Q: What does HSE06 give for vanadium (V, which isn't a vacancy) on Hf's site in monoclinic HfO2 (space group P21/c) (net spin 1 μB at charge +2 and 0 μB at charge +1) (remark: the same atoms are lower as another defect; from an extrapolated curve; such values missed their lab check)?
A: The relaxation energy in charge state +2, from the equilibrium geometry of charge state +1 is 1.02 eV and the mean number of phonons emitted (Huang–Rhys factor) on relaxing in charge state +2 from the charge +1 geometry is 30.